DFT results

With HSE06 hybrid DFT, we obtain for Cu hopping between interstitial positions in β-gallium oxide (C2/m) (path: the lowest for long-range travel along one line, charge +2) (remark: a rival form or path lies close; not checked against measurements) a migration volume (positive if pressure raises the barrier) of -1.2 Å³. Calculations on migration of the Cu_{Nb}–V_{Nb} pair in niobium (Nb) (Im-3m) (path: the lowest for long-range travel) with r2SCAN meta-GGA (remark: an unconfirmed saddle; the same calculation in PBEsol missed its lab check) yield a migration volume (positive if pressure raises the barrier) of 2.1 Å³, a slope of the migration barrier with tensile biaxial strain in the (110) plane (minimum over orientations) of -75 meV/%, a slope of the migration barrier with tensile biaxial strain in the (110) plane (maximum over orientations) of 54 meV/% and a slope of the migration barrier with tensile strain under uniaxial stress along [100] of -7 meV/%. With RPBE, we obtain for Ni migration by the vacancy mechanism in Ag (Fm-3m) (path: the lowest for long-range travel, on Ag's site, paired with a vacancy of Ag) (remark: a rival form or path lies close; the same calculation in PBEsol missed its lab check) a migration volume (positive if pressure raises the barrier) of 4.2 Å³, a slope of the migration barrier with tensile biaxial strain in the (111) plane (minimum over orientations) of -29 meV/%, a slope of the migration barrier with tensile biaxial strain in the (111) plane (maximum over orientations) of -15 meV/%, a slope of the migration barrier with tensile strain under uniaxial stress along [100] (minimum over orientations) of -43 meV/% and a slope of the migration barrier with tensile strain under uniaxial stress along [100] (maximum over orientations) of 17 meV/%. With r2SCAN meta-GGA, we obtain for Mn hopping between interstitial positions in HZO (HfZrO₄) (Pc) (an ordered alloy, path: the lowest for long-range travel along one line, charge 0) (remark: a change of spin could lower the barrier; a rival form or path lies close; not checked against measurements) a migration volume (positive if pressure raises the barrier) of 4.7 Å³. Calculations on migration of the In_{Ti}–V_{Ti} pair in α-titanium (P6₃/mmc) (path: the lowest for long-range travel within one plane) with r2SCAN meta-GGA (remark: a rival form or path lies close; the same calculation in PBEsol missed its lab check) yield a migration volume (positive if pressure raises the barrier) of -1.3 Å³, a slope of the migration barrier with tensile biaxial strain in the (001) plane of 2 meV/%, a slope of the migration barrier with tensile strain under uniaxial stress along [100] (minimum over orientations) of -41 meV/% and a slope of the migration barrier with tensile strain under uniaxial stress along [100] (maximum over orientations) of 78 meV/%. With r2SCAN meta-GGA, we obtain for S hopping between interstitial positions in α-alumina (R-3c) (path: the lowest for long-range travel, charge +2) (remark: a rival form or path lies close; not checked against measurements) a migration volume (positive if pressure raises the barrier) of 2.9 Å³, a slope of the migration barrier with tensile biaxial strain in the (001) plane of -39 meV/%, a slope of the migration barrier with tensile strain under uniaxial stress along [100] (minimum over orientations) of -98 meV/% and a slope of the migration barrier with tensile strain under uniaxial stress along [100] (maximum over orientations) of 104 meV/%. With RPBE, we obtain for migration of the Cr_{Cu}–V_{Cu} pair in copper (Cu) (Fm-3m) (path: the lowest for long-range travel) (remark: a rival form or path lies close; the same calculation in PBEsol missed its lab check) a migration volume (positive if pressure raises the barrier) of 1.8 Å³, a slope of the migration barrier with tensile biaxial strain in the (111) plane (minimum over orientations) of -21 meV/%, a slope of the migration barrier with tensile biaxial strain in the (111) plane (maximum over orientations) of -16 meV/%, a slope of the migration barrier with tensile strain under uniaxial stress along [100] (minimum over orientations) of -55 meV/% and a slope of the migration barrier with tensile strain under uniaxial stress along [100] (maximum over orientations) of 30 meV/%. Calculations on In migration by the interstitial mechanism in HfSiO4 (I41/amd) (path: the lowest for long-range travel along one line, charge +3) with HSE06 hybrid DFT (remark: a rival form or path lies close; not checked against measurements) yield a migration volume (positive if pressure raises the barrier) of -0.1 Å³, a slope of the migration barrier with tensile biaxial strain in the (001) plane of -248 meV/% and a slope of the migration barrier with tensile strain under uniaxial stress along [100] of -118 meV/%. With GGA-PBEsol, we obtain for Br hopping between interstitial positions in zincblende SiGe (an ordered alloy, path: the lowest for long-range travel, charge -1) (remark: a rival form or path lies close; not checked against measurements) a migration volume (positive if pressure raises the barrier) of 0.9 Å³, a slope of the migration barrier with tensile biaxial strain in the (001) plane (minimum over orientations) of -38 meV/%, a slope of the migration barrier with tensile biaxial strain in the (001) plane (maximum over orientations) of 59 meV/%, a slope of the migration barrier with tensile strain under uniaxial stress along [110] (minimum over orientations) of -47 meV/% and a slope of the migration barrier with tensile strain under uniaxial stress along [110] (maximum over orientations) of 76 meV/%. Calculations on vacancy-mediated vanadium diffusion on the Ru sublattice in hcp ruthenium (P6₃/mmc) (path: the lowest for long-range travel) with GGA-PBEsol (remark: a rival form or path lies close; this method missed its lab check) yield a migration volume (positive if pressure raises the barrier) of 1.9 Å³, a slope of the migration barrier with tensile biaxial strain in the (001) plane of -71 meV/%, a slope of the migration barrier with tensile strain under uniaxial stress along [100] (minimum over orientations) of -62 meV/% and a slope of the migration barrier with tensile strain under uniaxial stress along [100] (maximum over orientations) of 23 meV/%. Calculations on Al migration by the vacancy mechanism in zinc-blende InP (F-43m) (path: the lowest for long-range travel, on In's site, paired with a vacancy of In, charge -3) with HSE06 hybrid DFT (remark: the same calculation in r2SCAN missed its lab check) yield a migration volume (positive if pressure raises the barrier) of -3.8 Å³, a slope of the migration barrier with tensile biaxial strain in the (001) plane (minimum over orientations) of -40 meV/%, a slope of the migration barrier with tensile biaxial strain in the (001) plane (maximum over orientations) of 126 meV/%, a slope of the migration barrier with tensile strain under uniaxial stress along [110] (minimum over orientations) of -21 meV/% and a slope of the migration barrier with tensile strain under uniaxial stress along [110] (maximum over orientations) of 71 meV/%. Calculations on migration of the P_{Si}–V_{Si} pair in 4H-silicon carbide (P6₃mc) (path: the lowest for long-range travel within one plane, charge +1) with HSE06 hybrid DFT (remark: a change of spin could lower the barrier; a rival form or path lies close; not checked against measurements) yield a migration volume (positive if pressure raises the barrier) of 12.5 Å³, a slope of the migration barrier with tensile biaxial strain in the (001) plane of -186 meV/%, a slope of the migration barrier with tensile strain under uniaxial stress along [100] (minimum over orientations) of -134 meV/% and a slope of the migration barrier with tensile strain under uniaxial stress along [100] (maximum over orientations) of 47 meV/%. With HSE06 hybrid DFT, we obtain for Zn migration by the vacancy mechanism in wurtzite AlN (P63mc) (path: the lowest for long-range travel within one plane, on Al's site, paired with a vacancy of Al, charge -4) (remark: the pair may not be bound; a rival form or path lies close; not checked against measurements) a migration volume (positive if pressure raises the barrier) of -1.9 Å³, a slope of the migration barrier with tensile biaxial strain in the (001) plane of 93 meV/%, a slope of the migration barrier with tensile strain under uniaxial stress along [100] (minimum over orientations) of -32 meV/% and a slope of the migration barrier with tensile strain under uniaxial stress along [100] (maximum over orientations) of 131 meV/%. Calculations on migration of the Ga_{Ta}–V_{Ta} pair in theta-tantalum nitride (P-6m2) (path: the lowest for long-range travel within one plane) with RPBE (remark: a rival form or path lies close; not checked against measurements) yield a migration volume (positive if pressure raises the barrier) of 4.2 Å³, a slope of the migration barrier with tensile biaxial strain in the (001) plane of -101 meV/%, a slope of the migration barrier with tensile strain under uniaxial stress along [100] (minimum over orientations) of -57 meV/% and a slope of the migration barrier with tensile strain under uniaxial stress along [100] (maximum over orientations) of 6 meV/%. Calculations on C hopping between interstitial positions in polar orthorhombic hafnium oxide (Pca2₁) (path: the lowest for long-range travel along one line, charge +4) with GGA-PBEsol (remark: a rival form or path lies close; not checked against measurements) yield a migration volume (positive if pressure raises the barrier) of -2.2 Å³, a slope of the migration barrier with tensile biaxial strain in the (001) plane of 39 meV/% and a slope of the migration barrier with tensile strain under uniaxial stress along [100] of 33 meV/%. With r2SCAN meta-GGA, we obtain for Br hopping between interstitial positions in IGZO (InGaZnO₄) (P2/m) (with its cations ordered, path: the lowest for long-range travel along one line, charge +1) (remark: a rival form or path lies close; not checked against measurements) a migration volume (positive if pressure raises the barrier) of -2.3 Å³, a slope of the migration barrier with tensile biaxial strain in the (001) plane of 203 meV/% and a slope of the migration barrier with tensile strain under uniaxial stress along [100] of 167 meV/%.